vacant O site in amorphous In–Zn oxide (In:Zn = 5:1); HSE06 + transition-state theory with r2SCAN prefactors (remark: a learned potential made the glass; not checked against measurements); standard deviation over samples of the activation energy of the defect's diffusivity (charge +2, 100 to 400 °C): 0.19 eV